compound, space group, system, functional, result
Na3Os5Pb2, P-3m1, -, r2SCAN, V/N 22.0 Å³/atom
NiCuSi2, Pmmm, -, r2SCAN, ΔHf -0.27 eV per atom
Bi2PN, C2, -, r2SCAN+rVV10, ΔHf -0.10 eV per atom
RhRuAs2, Pmn21, -, PBEsol, net spin moment 0.00 μB per atom
GaLaCa3Sb4, P21/c, -, r2SCAN, V/N 31.3 Å³/atom
MnFeCo2Al3, I4mm, -, r2SCAN, energy of the lowest non-ferromagnetic order relative to the ferromagnetic state -21 meV per magnetic atom
Sn2Mn3Ti3, Pn-3m, "double counting: fixed, bands: r2scan, kelvin: 600", r2SCAN+DMFT at 600 K with a fixed double counting, relative DMFT spectral weight of the magnetic ions at the poorer gap edge (taken as 0 for no gap or a gap set by a wide band) 0.00 %
Ti6NiN7, P21/m, -, r2SCAN, B0 260 GPa